At the PBEsol level, NaFePb2O6 (R3) (remark: doubtful) shows a c44 of 41.42 GPa, a Poisson's ratio from the Hill-averaged bulk and shear moduli of 0.279, an isotropic aggregate V_P of 4.130 km/s, a polycrystalline transverse sound velocity of 2.288 km/s and a θ_D from the mean sound velocity of 326.8 K. At the BLYP level, ordered InP0.2Sb0.8 (R3m) ((0001)-plane biaxial strain: -1.5%) shows a density of electronic states g(E) within roughly 0.2 eV on either side of the Fermi level of 0.063 states/eV per atom, a strain energy E_s of 3.984 meV atom⁻¹ and an average of the two in-plane principal stresses (tension taken as positive) of -1.157 GPa. According to QSGW, post-perovskite calcium metastannate (+2% [100] uniaxial strain) has a calculated smallest valence-to-conduction band gap at the same k-point of 5.425 eV. According to HSE12s, TaW2MoN4 (Amm2) has an average volume per atom of 10 Å³/atom. According to PBEsol, full-Heusler Sr2AuBi has a ΔE_f of -0.8 eV/atom. According to rev-vdW-DF2, SnPtS2Se2 (Imm2) has a ΔE_f of -0.4 eV/atom. According to TM, Nb2Zr4B3C (C2) has a ΔE_f of -0.5 eV/atom. According to SCAN, ZrNbMoIr (F-43m) has an average volume per atom of 17 Å³/atom. At the MACE-MPA-0 (machine-learned potential) level, CaSb2SnO6 (R3) (shear strain of +0.75% between the [1-100] and [0001] directions) shows a strain energy E_s of 0.031 meV atom⁻¹ and a tangential stress of 0.080 GPa. At the vdW-DF-cx level, LiAu2Sn (Fm-3m) shows an average volume per atom of 18 Å³/atom. At the PBEsol level, VAu3Cu2 (P4/mmm) (remark: not the ground state; doubtful) shows a c33 of 199.6 GPa, a c44 of 83.73 GPa, an orientationally averaged unscreened plasma frequency of 5.382 eV, an in-plane Drude plasma frequency of 5.708 eV, a Drude plasma energy ħω_p along the c axis of 4.661 eV and an orientation-averaged ρλ product of 8.731 10⁻¹⁶ Ω m². According to rSCAN, Hf2MoIn (P4/mmm) has a calculated E_gap of 0.0 eV.